amorphous Ga-Zn mixed oxide with a molar Ga-to-Zn ratio of 1:1, Zn atom (bonded to 4 O; 3.06 Å from the defect) at an O vacancy with one H 2.2 Å away (charge -1; as H on metal; the missing O was bonded to 1 Ga and 3 Zn; the metals nearest to the vacant site are Zn at 1.5 Å, Zn at 1.9 Å, Zn at 2.1 Å, Ga at 2.3 Å and Ga at 3.4 Å) | HSE06 on r2SCAN geometries (remark: such values missed their lab check; a learned potential made the glass; the structure isn't a minimum in HSE06; metals trap two of the electrons; the sign means little, as η is near 1) | ⁶⁷Zn quadrupolar coupling constant C_Q 21.5 MHz
a-InGaZnO (In:Ga:Zn = 2:1:3), Zn atom (bonded to 4 O at 1.88 to 2.03 Å), quenched sample no. 4, free of defects | r2SCAN with semicore states (remark: such values missed their lab check; a learned potential made the glass) | ⁶⁷Zn quadrupolar coupling constant C_Q -23.7 MHz